Compound	Symmetry	System	Method	Remark	Result
the gas-phase dissociation Ni(CO)(CNMe)⁻ → Ni(CO)⁻ + CNMe	-	CNMe: methyl isocyanide	ωB97M-V//ωB97X-D3(BJ)	not checked against measurements	dissociation energy at 0 K 1.80 eV
Re3B (rhenium boride)	#63	structure optimized with r2SCAN, axes chosen so that b > c > a	LAK	-	ballistic conductance per area (across the (001) plane) 0.843 ×10¹⁵ S/m²; ballistic conductance per area (across the (100) plane) 0.914 ×10¹⁵ S/m²; ballistic conductance per area (across the (010) plane) 0.518 ×10¹⁵ S/m²; ballistic conductance per area (across the (110) plane) 0.892 ×10¹⁵ S/m²; ballistic conductance per area (across the (101) plane) 0.929 ×10¹⁵ S/m²; ballistic conductance per area (across the (011) plane) 0.772 ×10¹⁵ S/m²
amorphous Al2O3 surface bearing 7.2 OH groups per nm²	-	Mo(CO)6 adsorbed on a full inhibitor layer of hexanethiol (bound by HexSH + OH* → C6H13S* + H2O; 4.5 per nm²), 1.11 nm² surface unit cell, gas-phase pressure of 10 Pa	transition-state theory on rev-vdW-DF2//r2SCAN+rVV10	not checked against measurements; one patch of a glass that a learned potential made; the slab has a lower form; with estimated vibrations	log10 of the equilibrium fractional coverage by the intact molecule, ignoring reactions (250 °C) -9.8
polar orthorhombic (Pca21) ZrO2 with Mg on 3.12% of the cation sites and compensating vacancies on 1.56% of the O sites	-	(111) film at +1% biaxial strain, one quasi-random Zr31MgO63 cell, uniform polarization reversal with the polar and spacer layers swapping roles	HSE06 on r2SCAN+rVV10 geometries	-	calculated band gap (at the transition state) 5.39 eV
gas-phase dissociation AlMe(OtBu) → AlMe + OtBu	-	-	ωB97M-V//ωB97X-D3(BJ)	not checked against measurements	bond dissociation energy at 0 K 3.28 eV
reaction Rh(acac)3* → Rh(CH3C(O)CHC(CH2)O)(acac)2* + H* on Rh(111) precovered with 23.5 B per nm²	-	1.57 nm² cell, acac: acetylacetonate	r2SCAN+rVV10//rev-vdW-DF2	the same calculation in rev-vdW-DF2 missed its lab check on clean surfaces' barriers; the layer has a lower arrangement that the search missed; the surface itself rearranges; the search may have missed a lower arrangement of the layer; the slab's lower magnetic state isn't used	energy of the transition state relative to the gas-phase reactant -0.74 eV
charge-compensated Gd/Si co-doped polar orthorhombic ZrO2 (Pca2_1) with Gd on 6.25% and Si on 3.12% of cation sites and vacancies on 1.56% of O sites	-	zero stress, single Zr29Gd2SiO63 SQS, homogeneous polarization switching via Pbcm, O ions crossing the cation planes	LDA	the same calculation in r2SCAN+rVV10 missed its lab check; real films switch at far lower fields	intrinsic coercive field from the path's steepest slope (forward) 18.8 MV/cm; intrinsic coercive field from the path's steepest slope (backward) 17.2 MV/cm
bare W(110) surface	-	reaction [S]* + Hf(NMe2)4 → NMe2* + [S]Hf(NMe2)3* (Hf(NMe2)4 = tetrakis(dimethylamido)hafnium) at a full inhibitor layer of benzenethiol (bound by PhSH → C6H5* + S* + ½ H2; 2.0 per nm²), 1.48 nm² supercell	rev-vdW-DF2//r2SCAN+rVV10	not checked against measurements	reaction energy (from the separated reactants to the adsorbed products) -0.19 eV; reaction energy (from the separated reactants to the separated products) 3.16 eV
rutile TiO2 with 2 Al for Ti and 1 O vacancy in 8 formula units	-	lowest arrangement found, (110) film at +2% biaxial strain, space group Cm, the ideal rutile cell's axes a ≤ b	LDA	the same calculation in PBEsol on the r2SCAN+rVV10 structure missed its lab check	optical permittivity along a 5.74; optical permittivity along b 5.74; optical permittivity along c 6.51
(2×1)-reconstructed Si(100) surface with each dimer atom capped by one H	-	C atom (in C2H4O2; bonded to 2 O and C, and to Si of the surface) of reacted acetic acid (inserted into a surface Si-Si bond), surface coverage 0.85 nm⁻²	r2SCAN+rVV10	other products may be lower	shortest bond length C-O 1.41 Å; longest bond length C-O 1.42 Å; bond length C-C 1.52 Å; bond length C-Si (to the surface) 1.96 Å; height above the adsorbate-free surface's top heavy atom 1.6 Å
AlMe2Cl adsorbed on bare IrO2(110)	-	coverage 0.83 per nm², intact	r2SCAN+rVV10	this method missed its lab check; the thin slab distorts; at best metastable, as a reacted form is lower in r2SCAN+rVV10	adsorption energy (against half a free [AlMe2Cl]2 molecule) -2.75 eV
gaseous tris(methylcyclopentadienyl)scandium (Sc(MeCp)3)	-	C atom (bonded to 3 H and C; one of 3 alike), free molecule	r2SCAN on r2SCAN+rVV10 geometries	-	Bader charge of C (ground state) 0.04 e; Bader charge of C (with the core hole, counting its charge) -1.11 e
gas-phase dissociative electron attachment e⁻ + SiMe(OEt) → SiMe⁻ + OEt	-	-	CCSD(T)//ωB97X-D3(BJ)	not checked against measurements; a structure keeps a stray imaginary mode	thermochemical threshold energy at 0 K 3.92 eV
lithium- and tantalum-codoped wurtzite GaN, with 12.5% and 12.5% of cation sites occupied, respectively	-	relaxed lattice parameters and positions (zero stress), one Ga36Li6Ta6N48 SQS, no configurational averaging	r2SCAN+rVV10	this method missed its lab check	optical permittivity perpendicular to c 5.98; optical permittivity along c 6.38
RuAl intermetallic	#221	aluminum vacancy hopping, self-diffusion, X-rich limits taken at the pure elements or where vacancies form spontaneously, without other compounds of the system	PBEsol on r2SCAN geometries	the same calculation in r2SCAN missed its lab check; a structure wasn't relaxed in its final electronic state; the vacancy wasn't relaxed in its final electronic state; diffusion in real samples may be far faster	activation energy of diffusion with equilibrium vacancies (Ru-rich) 5.72 eV; activation energy of diffusion with equilibrium vacancies (Al-rich) 6.98 eV
amorphous In-Ga-Zn oxide (In:Ga:Zn = 5:1:3)	-	Zn atom (bonded to 4 O; 3.03 Å from the defect) at interstitial H (charge +1; as a hydroxyl; nearest metals Zn at 2.6 Å, In at 2.8 Å, Zn at 2.8 Å, In at 2.9 Å and Ga at 3.0 Å)	HSE06 on r2SCAN geometries	such values missed their lab check; a learned potential made the glass; includes a lasting rearrangement of the glass	quadrupole coupling C_Q of ⁶⁷Zn 23.9 MHz
clean (100) face of TiN versus amorphous Si3N4 carrying 4.3 NH2 and 4.3 NH groups per square nanometer	-	initial uptake of (benzene)(1,3-cyclohexadiene)ruthenium after the inhibitor acetic acid (100 Pa; a layer with a one-molecule gap in each cell wherever it stays), precursor partial pressure 10 Pa	transition-state theory on r2SCAN+rVV10 (no better than guessing on published processes)	this method missed its lab check on sticking probabilities; first steps on ideal surfaces, not a film's selectivity; one patch of a glass that a learned potential made; the limits are for a further step that takes 1 s or no time; the slab has a lower form; this approach missed its lab check on selectivity; uptake on Si3N4 may be too low; uptake on TiN(100) is rough	lower limit of log10 of the uptake rate on TiN(100) over that on Si3N4 (150 °C) 11.6; lower limit of log10 of the uptake rate on TiN(100) over that on Si3N4 (250 °C) 7.1; lower limit of log10 of the uptake rate on TiN(100) over that on Si3N4 (350 °C) 4.0; upper limit of log10 of the uptake rate on TiN(100) over that on Si3N4 (150 °C) 21.0; upper limit of log10 of the uptake rate on TiN(100) over that on Si3N4 (250 °C) 19.7; upper limit of log10 of the uptake rate on TiN(100) over that on Si3N4 (350 °C) 18.8
a-In-Ga-O (cation ratio In:Ga = 1:1)	-	In atom (bonded to 5 O; 3.58 Å from the defect) at an O vacancy (charge 0; the missing O was bonded to 3 Ga; nearest metals Ga at 1.5 Å, Ga at 1.7 Å, Ga at 2.5 Å, In at 3.0 Å and Ga at 3.3 Å)	r2SCAN	such values missed their lab check, which had only other elements; a learned potential made the glass	quadrupole coupling C_Q of ¹¹⁵In 71 MHz; field-gradient asymmetry η 0.79
Pd2Si (palladium silicide)	#189	O atoms dispersed at random in the lattice interstices, 5.8 defects per 100 lattice sites	LDA on PBEsol geometries	many defects may have changed form on relaxing; a cell changed shape, which a film might not allow	density of states at the Fermi level 0.27 states/(eV atom)
a-Ga-Zn-O (cation ratio Ga:Zn = 1:1)	-	O atom (neighbours Ga at 1.85 Å (which has 4 O), Zn at 1.98 Å (4 O), Zn at 2.05 Å (5 O); H at 2.24 Å; 2.24 Å from the defect) at interstitial H (charge 0; as H on metal; nearest metals Zn at 1.7 Å, Zn at 1.9 Å, Ga at 3.1 Å, Zn at 3.4 Å and Ga at 3.6 Å)	LAK on r2SCAN geometries	a learned potential made the glass; the structure isn't a minimum in HSE06; this form is never the stable one in HSE06	net s spin on the atom (in its PAW sphere) 0.008 electrons; net p spin on the atom (in its PAW sphere) 0.187 electrons
gas-phase reaction GeEtCl3 → GeHCl3 + C2H4	-	-	PBE0-D3(BJ)	not checked against measurements	reaction enthalpy at 298 K 156.8 kJ/mol; reaction entropy at 298 K and 1 bar 146 J/(mol K)
fifth transition state in the aqueous cleavage of the Si-N bond of Si(NH2)3-N(SiH3)2 (a cluster model of silicon nitride) by H2SO4	-	3 further explicit waters, etchant at 1 mol/L, its parts already together, associative path; at this point: 2 H transfers	ωB97M-V/SMD//B3LYP-D4	-	Si-N Wiberg bond order (bond to the leaving group) 0.45; intrinsic atomic orbital charge on the central Si 1.70 e; intrinsic atomic orbital charge on the leaving N -1.09 e
the gas-phase ligand exchange Pt(CH3)2(CO)2 + AlCl3 → Pt(CH3)Cl(CO)2 + Al(CH3)Cl2	-	-	ωB97X-D3(BJ)	-	Pt-C distance (reacting bond in the first reactant) 2.09 Å; Pt-C Mayer bond order (reacting bond in the first reactant) 0.88; Hirshfeld charge on the Pt in the first reactant 0.27 e; Al-Cl distance (reacting bond in the second reactant) 2.07 Å; Al-Cl Mayer bond order (reacting bond in the second reactant) 1.27; Hirshfeld charge on the Al in the second reactant 0.54 e
monoclinic HfO2	-	tin on the hafnium site, defect charge -2, conc. 1E20 cm-3, w/o free-carrier scattering, directional avg.	HSE06 (partly with r2SCAN force constants) + T-matrix and Boltzmann transport	the same calculation in r2SCAN missed its lab check on dopants that give free carriers; the defect's scattering is probably a little low; the host's anharmonic force constants fit less well than usual	lattice thermal conductivity at 300 K (free paths limited by boundaries to 20 nm) 4.71 W/(m K); lattice thermal conductivity at 300 K (free paths limited by boundaries to 100 nm) 7.03 W/(m K); lattice thermal conductivity at 300 K (free paths limited by boundaries to 1000 nm) 9.64 W/(m K)
bare NiAl(110)	-	Cl atom (in Cl3Si; bonded to Si, and to Al of the surface) of reacted SiCl4 (split into Cl3Si (on Al and Ni) and Cl (on Al and Ni)), coverage 1.08 per nm²	PBEsol ΔSCF on r2SCAN+rVV10 geometries	its lab check passed, but had no case like this; other products may be lower	core-level Cl 2p3/2 binding energy (from the Fermi level, calibrated to one measured line) 199.20 eV
gaseous FeF	-	-	ωB97M-V//PBE0-D3(BJ)	a ground state's spin is unsure	ground-state spin multiplicity 6
hydroxylated α-cristobalite SiO2(101) (single silanols, 4.9 OH/nm²)	-	O atom (in C7H12HfNO; bonded to H and Hf; accepting an H bond from O, donating an H bond to O) of the adsorbed product of the step O-Hf(C5H5)(NMe2)2* + H2O → O-Hf(C5H5)(NMe2)(OH)* + HNMe2 (earlier: HfCp(NMe2)3 binds at O-H and loses NMe2 as HNMe2), surface coverage 0.61 nm⁻²	r2SCAN+rVV10	the product may have lower forms	bond length O-H 0.97 Å; bond length O-Hf 1.95 Å; hydrogen-bond length from H to its acceptor (accepted from O) 1.70 Å; hydrogen-bond length from H to its acceptor (donated to O) 2.03 Å; height above the adsorbate-free surface's top heavy atom 1.2 Å
an O vacancy with added S near the interface of amorphous HfO2 on amorphous In3GaZn2O8	-	0.1 Å into the amorphous HfO2 from interface 1	HISS	one site in one model; a lower structure may be missing; includes a wider rearrangement of the stack; not checked against measurements	passivation reaction energy (negative if exothermic) exchanging atoms with orthorhombic S8 (Fermi level at mid-gap of amorphous In3GaZn2O8) 0.87 eV; passivation reaction energy (negative if exothermic) from H2S, releasing H2 (Fermi level at mid-gap of amorphous In3GaZn2O8) 1.37 eV
silicon (space group Fd-3m) substitutionally doped with tellurium to 3.9×10²⁰ atoms/cm³ (0.781 atomic percent)	-	periodically doped with neutral impurities, r2SCAN cell parameters from before doping, excluding SOC	r2SCAN	not checked against measurements	number of free electrons per dopant 2
polar orthorhombic (Pca21) HfO2 with Sc on 3.12% of the cation sites and F on 1.56% of the anion sites	-	zero stress, single Hf31ScO63F SQS, single domain, axis 1 ∥ long axis, axis 3 ∥ P (fluorite reference)	LDA	not checked against measurements	elastic constant C44 95 GPa; elastic constant C55 101 GPa; elastic constant C66 142 GPa
3C-SiC	-	scandium on the carbon site, charge state +3, Sc relaxed off-center, resembling an interstitial–vacancy pair	r2SCAN	rough, as an atom is too loosely held to be harmonic	stretching force constant between Sc and Si (the 2 nearest Si among the neighbors of Sc and of its starting site) 14.7 eV/Å²; stretching force constant between Sc and C (the 4 nearest C among the neighbors of Sc and of its starting site) 2.0 eV/Å²; stretching force constant between Sc and Si (the 3rd to 4th nearest Si among the neighbors of Sc and of its starting site) 4.7 eV/Å²
an O vacancy holding one H in amorphous In-Ga-Zn oxide (In:Ga:Zn = 1:3:6)	-	charge +1, with H bonded to Ga at 1.70 Å, Zn at 1.78 Å, and 2.63 Å from the nearest O	r2SCAN	a learned potential made the glass; this method's wavenumbers just missed their lab check	highest harmonic wavenumber of H 1457 cm-1; Bader charge of H -0.47 e